Calculated properties

Calculations on 2H-WSe2 (P63/mmc) with a substitutional Si_Se density of 6.7×10²⁰ cm⁻³ (2.08% of the Se sublattice) (layered bulk, periodic dopants (q = 0), undoped r2SCAN+rVV10 cell, w/o SOC) with TASK on r2SCAN+rVV10 geometries (remark: not checked against measurements) yield a shift of the valence band maximum on doping, referenced to the host atomic cores of -0.070 eV, a remaining spectral weight at the top of the valence band of 88 %, a Si character at the top of the valence band of 1.6 %, a conduction-band shift ΔEc relative to the undoped crystal, aligned at the host cores of 0.013 eV, a Bloch character retained by the conduction band edge of 95 % and a silicon character of the conduction band edge of 0.1 %.

Calculations on InGaZnO4 (R3m) with F on 1% of the O sites (4.9×10²⁰ cm⁻³) (crystal with Ga and Zn in separate layers, periodic array of neutral dopants, site beside 1 Ga and 3 Zn, at the undoped r2SCAN lattice, site symmetry 3m, no spin-orbit coupling) with r²SCAN (remark: not checked against measurements; another form is close in energy, and other methods may prefer it) yield a shift of the valence band maximum on doping, referenced to the host atomic cores of -0.027 eV, a remaining spectral weight at the top of the valence band of 92 %, a F character at the top of the valence band of 0.1 %, a conduction-band shift ΔEc relative to the undoped crystal, aligned at the host cores of -0.033 eV, a Bloch character retained by the conduction band edge of 99 % and a fluorine character of the conduction band edge of 0.1 %.

With HSE06 on r2SCAN geometries, we obtain for BAs:Mg (F-43m, [Mg] = 2.3×10²¹ cm⁻³, 6.25% of the B sublattice) (non-SOC calculation, ordered array of neutral impurities, host at its undoped r2SCAN lattice constants) (remark: not checked against measurements) a shift of the valence band maximum on doping, referenced to the host atomic cores of 0.492 eV, a remaining spectral weight at the top of the valence band of 76 %, a Mg character at the top of the valence band of 2.7 %, a conduction-band shift ΔEc relative to the undoped crystal, aligned at the host cores of 0.144 eV, a Bloch character retained by the conduction band edge of 91 % and a magnesium character of the conduction band edge of 1.6 %.

With HSE06 on r2SCAN+rVV10 geometries, we obtain for 2H-MoSe2 (P63/mmc) with Re on 4.17% of the Mo sites (6.7×10²⁰ cm⁻³) (bulk layered crystal, periodic array of neutral dopants, at the undoped r2SCAN+rVV10 lattice, no spin-orbit coupling) (remark: not checked against measurements) a shift of the valence band maximum on doping, referenced to the host atomic cores of -0.043 eV, a remaining spectral weight at the top of the valence band of 99 %, a Re character at the top of the valence band of 2.3 %, a conduction-band shift ΔEc relative to the undoped crystal, aligned at the host cores of -0.044 eV, a Bloch character retained by the conduction band edge of 89 % and a rhenium character of the conduction band edge of 7.1 %.

Calculations on rutile GeO2 (P42/mnm) with W on 2.08% of the Ge sites (7.5×10²⁰ cm⁻³) (periodic array of neutral dopants, at the undoped r2SCAN lattice, site symmetry mmm, no spin-orbit coupling) with LAK on r2SCAN geometries (remark: not checked against measurements; another form is close in energy, and other methods may prefer it) yield a shift of the valence band maximum on doping, referenced to the host atomic cores of -0.011 eV, a remaining spectral weight at the top of the valence band of 100 %, a W character at the top of the valence band of 0.0 %, a VBM exchange splitting ΔEex (minority − majority) of 0.005 eV, a conduction-band shift ΔEc relative to the undoped crystal, aligned at the host cores of 0.089 eV and a Bloch character retained by the conduction band edge of 97 %.

With TASK on r2SCAN geometries, we obtain for MgZnO2:In (space group Pmc2₁) with In substituting 12.5% of Zn, [In_Zn] = 2.6×10²¹ cm⁻³ (ordered alloy, neutral dopants in a periodic supercell, undoped r2SCAN lattice parameters, without SOC) (remark: not checked against measurements) a shift of the valence band maximum on doping, referenced to the host atomic cores of -0.106 eV, a remaining spectral weight at the top of the valence band of 94 %, an In character at the top of the valence band of 0.3 %, a conduction-band shift ΔEc relative to the undoped crystal, aligned at the host cores of -0.588 eV, a Bloch character retained by the conduction band edge of 93 % and an indium character of the conduction band edge of 18 %.

Calculations on BP:Se (F-43m, N_Se = 6.7×10²⁰ cm⁻³, 1.56% of P sites) (non-SOC calculation, ordered array of neutral impurities, host at its undoped r2SCAN lattice constants) with LAK on r2SCAN geometries (remark: not checked against measurements) yield a shift of the valence band maximum on doping, referenced to the host atomic cores of -0.035 eV, a remaining spectral weight at the top of the valence band of 99 %, a Se character at the top of the valence band of 0.6 %, a conduction-band shift ΔEc relative to the undoped crystal, aligned at the host cores of -0.058 eV, a Bloch character retained by the conduction band edge of 98 % and a selenium character of the conduction band edge of 2.4 %.

Calculations on InSb:Bi (F-43m, N_Bi = 4.5×10²⁰ cm⁻³, 3.12% of Sb sites) (without spin-orbit coupling, r2SCAN+rVV10 cell size and shape kept as before doping, periodically spaced neutral dopants) with r²SCAN (remark: not checked against measurements) yield a shift of the valence band maximum on doping, referenced to the host atomic cores of 0.015 eV, a remaining spectral weight at the top of the valence band of 100 %, a Bi character at the top of the valence band of 2.6 %, a conduction-band shift ΔEc relative to the undoped crystal, aligned at the host cores of -0.025 eV, a Bloch character retained by the conduction band edge of 99 % and a bismuth character of the conduction band edge of 1.4 %.